{"compound": "Al2BiP", "space_group": "P3m1, No. 156", "method": "r²SCAN", "cell volume per atom [Å3/atom]": 26}